First-principles data

crystal	space group	case	experimental value	functional	remark	result
zinc blende ZnS (110)	F-43m	9.5-Å-thick slab	bulk ZnS (zincblende, F-43m): band gap = 3.7 eV (300 K)	HSE06@PBE	-	theoretical band gap 3.62 eV
Hf₂TaW₂C₅	C2/m	-	-	DFT-PBEsol	-	volume 11.1 Å³ per atom
B-α CsSnI₃	-	-	-	DFT-PBEsol	doubtful: the gap is so narrow that the bands may be crossed or inverted	theoretical band gap 0.12 eV
WMo3S8	Imm2	neutral Mo vacancy (site 2 of 2), 24-atom cell	-	DFT-PBE	doubtful	net spin moment of the cell 0.050 μB
ZrTiW12	Cmmm	-	-	DFT-r2SCAN	-	volume 16.3 Å³ per atom
ZrSnS₄	P2/m	nanosheet, layer count 2	-	PBE+D3(BJ)	-	cleavage energy 0.37 J/m²
HfGe2TiO8	I-4	-	-	DFT-PBEsol	-	shear modulus (Hill average) 79.00 GPa; Young's modulus (Hill average) 212.0 GPa; elastic constant C11 433.8 GPa; elastic constant C12 178.4 GPa; elastic constant C13 133.1 GPa; elastic constant C33 300.4 GPa
Al2AsBi	P3m1	neutral As-on-Al antisite (next to 1 As and 3 Bi), 36-atom cell, from the pure elements	-	PBE+D3(BJ)	doubtful: it includes the strain energy of another functional's geometry	defect formation energy 1.08 eV
WMoS₂Se₂	Pm	nanosheet, 1 ML	-	rev-vdW-DF2	-	energy of formation -0.74 eV per atom
Mg₆P₂SbAs	C2/m	-	-	PBE+D3(BJ)	doubtful: the cell and its end members may not have kept one structure	energy of mixing from Mg3PAs and Mg3PSb in the Cmme structure 3.444 meV/atom
ordered Ge₀.₇₅Si₀.₂₅	P3m1	-	-	DFT-HSE06	-	theoretical smallest direct gap 0.697 eV
Ge₂PBr	Pmn2₁	nanosheet, layer count 2	-	HSE06@PBE	-	theoretical band gap 1.63 eV
CoNi₃	P6₃/mmc	-	Co0.25Ni0.75 (alloy, fcc, Fm-3m): saturation moment per atom = 0.876 μB (298 K)	DFT (LDA)	-	net moment 0.88 μB per atom
NiAl3	Pnma	(010) surface, 7.4 Å film	-	EAM (force field)	-	surface energy 1.44 J/m²
Sn₂GeN₄	I-42d	-	-	HSE06@PBE	-	theoretical band gap 1.74 eV
In3GaSe2TeS	P31m	-	-	PBE+D3	doubtful: it includes the strain energy of another functional's geometry	energy of mixing from In3GaSe2S2 and In3GaSe2Te2 in the P3m1 structure -1.269 meV/atom